DFT results

With rev-vdW-DF2, we obtain for AlTa4Te4 (Pbam) a density ρ of 8.92 g/cm3, a formation energy ΔE$_{cp}$ relative to the most competing phases of 12 meV per atom and a N(E$_{F}$) of 0.64 per eV per atom. With DFT-r2SCAN, we obtain for the (010) surface of MoO3 (Pbcn) a surface formation energy of 0.29 J/m2.